P-3m1 Ag2F(10-10) on Pnma Pt2Ge3(100) by r2SCAN+rVV10 -> closest atomic contact across the interface 1.84 angstrom, contact potential difference 0.35 eV